Computed values

LAK with a full core hole on r2SCAN geometries run on a-GaZnO (Ga:Zn = 2:1), O atom (neighbours Ga at 1.81 Å (which has 4 O), Ga at 1.84 Å (4 O), Ga at 1.90 Å (5 O)), no defects, quench #1, broadening = 1 eV, energy calibrated to expt. ZnO peak (remark: not checked against measurements; a learned potential made the glass) finished: oxygen K-edge photoabsorption cross section at peak 1 of 3 = 1.16 Mb, O K-edge XAS intensity at the top of peak 2 of 3 (as a cross section) = 1.08 Mb, O K-edge XANES peak cross-section (peak 3 of 3) = 0.38 Mb
r2SCAN with half a core hole run on amorphous oxide with a metal composition of In:Ga:Zn = 3:1:2, O atom (neighbours Ga at 1.88 Å (which has 4 O), Zn at 1.94 Å (4 O), In at 2.13 Å (5 O), In at 2.39 Å (6 O)), no defects, quench #5, broadening = 1 eV, energy calibrated to expt. ZnO peak (remark: not checked against measurements; a learned potential made the glass) finished: oxygen K-edge photoabsorption cross section at peak 1 of 2 = 1.17 Mb, O K-edge XAS intensity at the top of peak 2 of 2 (as a cross section) = 1.04 Mb
LAK with a full core hole on r2SCAN geometries run on melt-quenched amorphous InGaZnO4 (quench rate 3 K/ps), O atom (neighbours Ga at 1.83 Å (which has 4 O), Zn at 1.98 Å (4 O), Zn at 2.04 Å (5 O), In at 2.63 Å (6 O)), no defects, quench #8, broadening = 1 eV, energy calibrated to expt. ZnO peak (remark: not checked against measurements; a learned potential made the glass) finished: oxygen K-edge photoabsorption cross section at peak 1 of 3 = 1.09 Mb, O K-edge XAS intensity at the top of peak 2 of 3 (as a cross section) = 0.97 Mb, O K-edge XANES peak cross-section (peak 3 of 3) = 0.37 Mb
LAK with a full core hole on r2SCAN geometries run on amorphous In-Ga-Zn oxide (In:Ga:Zn = 5:1:6), O atom (neighbours Zn at 1.96 Å (which has 4 O), Zn at 2.02 Å (4 O), Zn at 2.08 Å (3 O), In at 2.26 Å (6 O); 2.35 Å from the defect) at an O vacancy (charge 0; the missing O was bonded to 4 Zn; nearest metals Zn at 1.6 Å, Zn at 1.6 Å, Zn at 1.7 Å, Zn at 2.1 Å and Ga at 3.5 Å), 1 eV broadening, energy scale calibrated to ZnO's measured peak (remark: not checked against measurements; a learned potential made the glass) finished: oxygen K-edge photoabsorption cross section at peak 1 of 3 = 1.37 Mb, O K-edge XAS intensity at the top of peak 2 of 3 (as a cross section) = 0.57 Mb, O K-edge XANES peak cross-section (peak 3 of 3) = 0.45 Mb